With vdW-DF3-opt1, we obtain for the point defect Zn<sub>Ga</sub> (9-fold site) in YPd<sub>6</sub>Ga<sub>4</sub> (space group P-6m2) (site fraction 1/12) a density of states within about 0.4 eV of the Fermi level of 0.407 states/eV per atom.

Calculations on Ta2NbV2N5 (space group P3m1) with r²SCAN+D3(BJ)-ATM yield a density of states within about 0.4 eV of the Fermi level of 0.116 states/eV per atom.